DFT results

Q: What does r2SCAN ΔSCF give for an O atom (of a hydroxyl; neighbours Ga at 1.82 Å (which has 4 O), Ga at 1.97 Å (6 O); H at 0.979 Å; 0.98 Å from the defect) at interstitial H (charge +1; as a hydroxyl; nearest metals Ga at 2.3 Å, Ga at 2.4 Å, Ga at 2.5 Å, Ga at 2.5 Å and Ga at 3.1 Å) in amorphous Ga-Zn-O with Ga:Zn = 5:1 (remark: a learned potential made the glass; without the cell's charged background, about 0.2 eV higher per unit of positive charge)?
A: The XPS chemical shift ΔEb of the O 1s level relative to its mean in the defect-free film is 1.20 eV.

Q: What does PBEsol ΔSCF on r2SCAN+rVV10 geometries give for an O atom (bonded to 2 O) of intact adsorbed O3 on TiN(100) (clean surface) (adsorption density 0.86 nm⁻²) (remark: not checked against measurements; at best metastable, as a reacted form is lower)?
A: The core-level O 1s binding-energy shift (relative to O bonded to 2 O in gaseous O3, after adding the adsorbate-free surface's work function) is -11.42 eV.

Task: estimate the HSE06 ΔSCF result for an O atom (bonded to 2 Si at 1.62 to 1.69 Å with an angle of 126°; 3.2 Å from the defect's centre; 0.9 Å into the amorphous SiO2 from the interface) at a Si dangling bond (backed by two Si and one Ge) (charge -1; 0.6 Å into the Si0.75Ge0.25 from the interface) in a stack of SiO2 on Si0.75Ge0.25(110) pseudomorphic to Si (remark: atoms' shifts narrowly missed their lab check; one small model of the interface).
Answer: O 1s core-level shift relative to the same atom in the defect-free structure -0.60 eV

Q: What does HSE06 ΔSCF give for an O atom (bonded to 3 Hf at 1.95 to 2.25 Å; 4.6 Å into the amorphous HfO2 from the interface) in a stack of amorphous SiO2 capped with amorphous HfO2 (model no. 2) (remark: atoms' shifts narrowly missed their lab check; one small model of the interface)?
A: The core-level shift (CLS) of O 1s from its mean binding energy at interior sites of the amorphous HfO2 is -0.31 eV.